HfW2TiO8 in Cmm2 by DFT (PBEsol) => density of states within about 0.4 eV of the Fermi level 0.434 states/eV per atom